bare rutile GeO2(110), ordered monolayer of the phosphonic acid C6H7O3P (R-PO(OH)2 → RPO3H* + H*, R = phenyl, H* on a surface anion), grafting density 3.74 molecules/nm², 2 per simulation cell / BEEF-vdW on rev-vdW-DF2 geometries (remark: this kind of calculation missed its lab check; sensitive to the slab's thickness; such changes were mostly too negative; a proton has passed between the heads, so the equation gives their average form) / ΔΦ (vacuum level shift, no band bending): -2.62 eV
clean rhodium (111) surface, ordered monolayer of the thiol C11H24S (R-SH → RS* + ½ H2, R = undecyl), grafting density 5.36 molecules/nm², 1 per simulation cell / optB88-vdW on rev-vdW-DF2 geometries (remark: this kind of calculation missed its lab check; such changes were mostly too negative; noisy by about 0.05 eV) / WF shift vs. uncoated substrate: -1.97 eV